Relaxed structures from a DFT study of the aqueous equilibrium [Ru(H2PO4)2(H2O)4]⁺ + H2PO4⁻ ⇌ [Ru(H2PO4)3(H2O)3] + H2O; ligand, in any protonation state: phosphate

They can include metastable forms and fragments. Learned potentials proposed many of the starting structures.

A dissolved species (12 H, 15 O, 3 P and 1 Ru atoms, doublet), relaxed in B3LYP-D4 in a continuum of water:
31
pbc="F F F"
Ru 0.348 0.454 -0.753
O 0.28 2.302 0.078
P -0.505 2.776 1.312
O -0.049 2.26 2.635
O -2.048 2.499 1.044
O -0.409 4.358 1.372
O 1.048 -0.286 0.962
P 0.33 -1.067 2.079
O 0.362 -0.201 3.383
O 1.231 -2.31 2.437
O -1.065 -1.493 1.684
O 0.57 -1.361 -1.633
P 0.443 -2.793 -1.092
O 1.464 -3.212 -0.089
O 0.53 -3.763 -2.344
O -1.034 -3.027 -0.551
O -0.282 1.222 -2.576
O 2.353 0.846 -1.244
O -1.667 0.127 -0.231
H -1.164 1.635 -2.586
H -2.193 -0.264 -0.949
H 2.783 0.064 -1.634
H 0.192 0.779 3.167
H -0.01 -3.504 -3.112
H -0.667 4.818 0.554
H 2.46 1.556 -1.901
H 1.41 -2.818 1.592
H -1.664 -0.527 0.535
H -1.181 -2.577 0.324
H 0.325 1.848 -3.011
H -2.191 1.657 0.547

A dissolved species (12 H, 15 O, 3 P and 1 Ru atoms, doublet), relaxed in B3LYP-D4 in a continuum of water:
31
pbc="F F F"
Ru -0.398 0.373 -0.728
O -1.117 2.023 0.197
P -0.562 2.689 1.463
O -0.972 2.078 2.762
O -1.078 4.191 1.492
O 1.017 2.802 1.327
O 0.355 -0.265 1.039
P -0.339 -1.237 2.007
O -1.379 -0.46 2.878
O 0.751 -1.685 3.075
O -0.96 -2.405 1.295
O 0.194 -1.276 -1.714
P 1.48 -2.054 -1.37
O 2.628 -1.194 -0.959
O 1.926 -2.88 -2.65
O 1.085 -3.171 -0.322
O -1.088 1.163 -2.535
O 1.521 1.214 -0.893
O -2.243 -0.581 -0.452
H -0.405 1.288 -3.216
H -2.705 -0.794 -1.281
H 1.678 1.714 -1.714
H -1.239 0.555 2.876
H 1.29 -3.55 -2.957
H 1.397 2.289 0.574
H 2.141 0.42 -0.909
H 1.471 -2.234 2.716
H -2.083 -1.438 0.008
H 0.282 -2.966 0.243
H -1.811 0.67 -2.963
H -0.837 4.721 0.712

A dissolved species (12 H, 15 O, 3 P and 1 Ru atoms, doublet), relaxed in B3LYP-D4 in a continuum of water:
31
pbc="F F F"
Ru -0.132 0.481 -0.869
O -0.557 2.297 -0.085
P -0.319 2.688 1.386
O -1.178 2.032 2.414
O -0.522 4.255 1.491
O 1.235 2.503 1.702
O 0.594 -0.072 0.981
P -0.016 -1.031 2.013
O -0.224 -0.249 3.361
O 1.076 -2.105 2.391
O -1.286 -1.683 1.519
O 0.289 -1.287 -1.749
P 0.54 -2.688 -1.16
O 1.632 -2.809 -0.152
O 0.867 -3.642 -2.384
O -0.837 -3.258 -0.609
O -0.82 1.127 -2.754
O 1.78 1.114 -1.315
O -2.027 -0.132 -0.42
H -0.411 1.957 -3.055
H -2.507 -0.558 -1.151
H 1.859 1.71 -2.081
H -0.622 0.657 3.164
H 0.263 -3.566 -3.144
H 1.472 1.553 1.617
H 2.268 1.532 -0.582
H 1.408 -2.524 1.544
H -1.983 -0.776 0.35
H -1.12 -2.788 0.225
H -0.642 0.477 -3.456
H -0.078 4.783 0.805

A dissolved species (12 H, 15 O, 3 P and 1 Ru atoms, doublet), relaxed in B3LYP-D4 in a continuum of water:
31
pbc="F F F"
Ru -0.44 0.36 -0.705
O -1.124 2.003 0.26
P -0.535 2.643 1.524
O -0.921 2.011 2.821
O -1.04 4.148 1.593
O 1.04 2.747 1.354
O 0.34 -0.315 1.037
P -0.347 -1.295 2.002
O -1.364 -0.52 2.902
O 0.757 -1.769 3.044
O -0.99 -2.446 1.283
O 0.115 -1.281 -1.725
P 1.395 -2.084 -1.414
O 2.558 -1.227 -1.024
O 1.723 -2.996 -2.674
O 1.019 -3.204 -0.369
O -1.158 1.182 -2.486
O 1.485 1.183 -0.894
O -2.289 -0.579 -0.41
H -0.478 1.363 -3.158
H -2.772 -0.771 -1.233
H 1.632 1.694 -1.709
H -1.21 0.492 2.915
H 2.22 -2.542 -3.377
H 1.4 2.238 0.588
H 2.092 0.379 -0.936
H 1.462 -2.324 2.667
H -2.132 -1.447 0.03
H 0.223 -3.003 0.207
H -1.852 0.668 -2.936
H -0.81 4.693 0.82

A dissolved species with 12 outer waters (36 H, 27 O, 3 P and 1 Ru atoms, doublet), relaxed in B3LYP-D4 in a continuum of water:
67
pbc="F F F"
Ru 0.085 -0.416 0.133
O -0.963 1.14 0.899
P -0.851 1.733 2.321
O -1.573 0.934 3.37
O -1.355 3.199 2.285
O 0.706 1.859 2.671
O 0.769 -0.813 2.028
P 0.373 -1.947 2.991
O -0.789 -1.467 3.932
O 1.596 -2.176 3.951
O -0.026 -3.199 2.251
O 0.991 -2.012 -0.729
P 2.33 -2.671 -0.319
O 3.347 -1.635 0.106
O 2.83 -3.56 -1.504
O 2.058 -3.741 0.796
O -0.474 0.284 -1.744
O 1.873 0.636 0.007
O -1.564 -1.678 0.344
H -0.266 1.259 -1.762
H -1.885 -2.055 -0.545
H 2.015 1.111 -0.829
H -1.096 -0.512 3.758
H 2.946 -3.084 -2.41
H 1.119 0.964 2.631
H 2.586 -0.053 0.077
H 2.508 -2.051 3.506
H -1.26 -2.442 0.882
H 1.212 -3.602 1.347
H -1.434 0.194 -1.996
H -1.44 3.679 1.348
O 2.997 -2.29 -3.722
H 2.036 -2.109 -3.811
H 3.401 -1.465 -3.357
O 3.886 -1.816 2.803
H 4.278 -0.979 3.097
H 3.737 -1.708 1.831
O -3.584 1.24 0.002
H -3.893 0.625 0.706
H -2.624 1.315 0.211
O -4.27 3.851 -0.314
H -4.618 3.964 -1.212
H -4.15 2.875 -0.201
O 0.119 2.906 -1.544
H 0.42 3.361 -2.346
H 0.793 3.118 -0.848
O -2.382 -2.535 -1.974
H -2.792 -1.68 -2.24
H -1.574 -2.583 -2.525
O 1.739 3.647 0.543
H 1.533 3.038 1.279
H 2.689 3.529 0.387
O -3.626 -0.618 2.076
H -2.994 -1.095 1.502
H -3.04 -0.057 2.625
O -3.081 0.074 -2.351
H -3.424 0.581 -3.102
H -3.423 0.51 -1.525
O 4.288 -0.335 -2.276
H 4.072 -0.747 -1.412
H 3.886 0.546 -2.234
O 0.174 -2.143 -3.34
H -0.074 -1.214 -3.469
H 0.475 -2.157 -2.402
O -1.633 4.362 0.086
H -1.12 3.869 -0.595
H -2.59 4.242 -0.146
